Computed values

compound; space group; functional; result
rhombohedral InGaAsP; R3m; r2SCAN+rVV10; "rms displacement along one axis at 298 K (In) 0.111 Å; rms displacement along one axis at 298 K (Ga) 0.098 Å; rms displacement along one axis at 298 K (As) 0.104 Å; rms displacement along one axis at 298 K (P) 0.092 Å"
MnGa2TeSe3; P1; r2SCAN+rVV10; "rms displacement along one axis at 298 K (Mn) 0.122 Å; rms displacement along one axis at 298 K (Ga) 0.111 Å; rms displacement along one axis at 298 K (Te) 0.110 Å; rms displacement along one axis at 298 K (Se) 0.111 Å"
SrRuTeO6; P312; r²SCAN; "rms displacement along one axis at 298 K (Sr) 0.089 Å; rms displacement along one axis at 298 K (Ru) 0.070 Å; rms displacement along one axis at 298 K (Te) 0.070 Å; rms displacement along one axis at 298 K (O) 0.093 Å"
triclinic Cs3Mo4O4(PO4)3; P1; r2SCAN+U; "rms displacement along one axis at 298 K (Cs) 0.185 Å; rms displacement along one axis at 298 K (Mo) 0.079 Å; rms displacement along one axis at 298 K (P) 0.093 Å; rms displacement along one axis at 298 K (O) 0.107 Å"
Cu2CdGeTe2Se2; Fmm2; r2SCAN+rVV10; "rms displacement along one axis at 298 K (Cu) 0.138 Å; rms displacement along one axis at 298 K (Cd) 0.137 Å; rms displacement along one axis at 298 K (Ge) 0.101 Å; rms displacement along one axis at 298 K (Te) 0.110 Å; rms displacement along one axis at 298 K (Se) 0.109 Å"
Nb3SeI3Br4; P3m1; r2SCAN+rVV10; "rms displacement along one axis at 298 K (Nb) 0.089 Å; rms displacement along one axis at 298 K (Se) 0.095 Å; rms displacement along one axis at 298 K (I) 0.106 Å; rms displacement along one axis at 298 K (Br) 0.111 Å"
orthorhombic SbOF3; P2_12_12_1; r²SCAN; "rms displacement along one axis at 298 K (Sb) 0.078 Å; rms displacement along one axis at 298 K (O) 0.104 Å; rms displacement along one axis at 298 K (F) 0.124 Å"
AgCuPS4; I-4; r²SCAN; "rms displacement along one axis at 298 K (Ag) 0.176 Å; rms displacement along one axis at 298 K (Cu) 0.134 Å; rms displacement along one axis at 298 K (P) 0.109 Å; rms displacement along one axis at 298 K (S) 0.133 Å"
triclinic AgTa2F12; P-1; r2SCAN+rVV10; "rms displacement along one axis at 298 K (Ag) 0.127 Å; rms displacement along one axis at 298 K (Ta) 0.123 Å; rms displacement along one axis at 298 K (F) 0.163 Å"
hexagonal ZnO; P6_3mc; r²SCAN; rms displacement along one axis at 298 K (O) 0.085 Å
Zn3Te2Se; Cc; r2SCAN+rVV10; "rms displacement along one axis at 298 K (Zn) 0.118 Å; rms displacement along one axis at 298 K (Te) 0.101 Å; rms displacement along one axis at 298 K (Se) 0.100 Å"
monoclinic SrLaO2(O2); Cm; r²SCAN; "rms displacement along one axis at 298 K (Sr) 0.089 Å; rms displacement along one axis at 298 K (La) 0.080 Å; rms displacement along one axis at 298 K (O) 0.117 Å"